Simulation summary

Formula & Space group & Theory & Result \\
\hline
CaLaPd₅P₂ & P4/mmm, no. 123 & DFT (r2SCAN) & nearest neighbours (P–P) 2.31 Å; nearest neighbours (Pd–P) 2.42 Å; nearest neighbours (Ca–Pd) 2.93 Å; nearest neighbours (Pd–Pd) 2.93 Å; nearest neighbours (La–Pd) 3.15 Å \\
Sc₃Ni₁₁Si₄ & P6₃/mmc, no. 194 & DFT (r2SCAN) & nearest neighbours (Ni–Si) 2.23 Å; nearest neighbours (Sc–Si) 2.69 Å \\
LaRuGa4 & Pmma & DFT (r2SCAN) & nearest neighbours (Ru–Ga) 2.37 Å; nearest neighbours (La–Ru) 3.07 Å \\
La2CuTiS5 & Cmc21 & DFT (r2SCAN) & nearest neighbours (Cu–S) 2.26 Å; nearest neighbours (Ti–S) 2.35 Å; nearest neighbours (La–S) 2.89 Å \\
LaNi₂Zn₁₀ & Fmmm, no. 69 & DFT (r2SCAN) & nearest neighbours (Ni–Zn) 2.48 Å; nearest neighbours (Zn–Zn) 2.49 Å; nearest neighbours (La–Zn) 3.12 Å \\
La3As5O12 & I-43m & DFT (r2SCAN) & nearest neighbours (As–O) 1.75 Å; nearest neighbours (La–O) 2.37 Å \\
Co₃Pt₇ & C2/m, no. 12 & DFT (r2SCAN) & nearest neighbours (Co–Pt) 2.62 Å; nearest neighbours (Pt–Pt) 2.70 Å \\
AuZr₄S₈ & F4̄3m, no. 216 & DFT (r2SCAN) & nearest neighbours (Au–S) 2.44 Å; nearest neighbours (Zr–S) 2.56 Å \\
Ca₂Al₃Si₃O₁₃ & P2₁/m, no. 11 & DFT (r2SCAN) & nearest neighbours (Si–O) 1.57 Å; nearest neighbours (Al–O) 1.82 Å; nearest neighbours (Ca–O) 2.21 Å \\
CeAm2Po3 & Immm & r2SCAN+rVV10 & nearest neighbours (Am–Po) 3.28 Å; nearest neighbours (Ce–Po) 3.29 Å \\
EuUO₃ & Pnma, no. 62 & r2SCAN+U & nearest neighbours (U–O) 2.26 Å; nearest neighbours (Eu–O) 2.43 Å \\
Mn₂VSe₃ & P2₁/m, no. 11 & r2SCAN+rVV10 & nearest neighbours (Mn–Se) 2.48 Å; nearest neighbours (V–Se) 2.58 Å \\
Li₂PuSbS₄ & P2/m, no. 10 & DFT (r2SCAN) & nearest neighbours (Li–S) 2.73 Å; nearest neighbours (Sb–S) 2.76 Å; nearest neighbours (Pu–S) 2.79 Å \\
FePd₃ & I4/mmm, no. 139 & DFT (r2SCAN) & nearest neighbours (Fe–Pd) 2.72 Å; nearest neighbours (Pd–Pd) 2.72 Å \\
Ti₂PdPt₅ & Pbam, no. 55 & DFT (r2SCAN) & nearest neighbours (Pd–Pt) 2.76 Å; nearest neighbours (Pt–Pt) 2.76 Å; nearest neighbours (Ti–Pt) 2.76 Å \\
Y₆As₃P₂Te & C2/m, no. 12 & DFT (r2SCAN) & nearest neighbours (Y–As) 2.81 Å; nearest neighbours (Y–P) 2.85 Å; nearest neighbours (Y–Te) 3.03 Å \\